MACE-MPA-0 (machine-learned potential) gives orthorhombic Hf2Zr4MnSn2 (space group Amm2) (remark: doubtful: it relaxed to a cell whose proportions differ from the given one's by over 8%) a formation energy of -0.3 eV atom⁻¹.
GW (G0W0@PBE) gives rhombohedral Ge2STe (space group R3m) (+1.5% biaxial strain parallel to (0001)) a calculated E_gap of 0.3 eV.
hybrid DFT (HSE06) gives cubic Mg2Sc6O (space group Fm-3m) (-1.2% biaxial strain parallel to (001)) a cell volume per atom of 21 Å3/atom.
DFT-PBEsol predicts that MnFe4Al3 (space group P4/mmm) (-2% uniaxial strain along [001]) (remark: doubtful: the run may have ended in a false, metastable or unconverged electronic or spin state) has a density of electronic states g(E) within roughly 0.2 eV on either side of the Fermi level of 1.163 states/eV per atom, a degree of spin polarisation around EF of 17.94 %, an E_MAE (easy axis > 0) of 0.005 meV per atom, a Ku of 0.073 MJ/m³ and an orbital magnetic moment of the most magnetic element of 0.015 μB.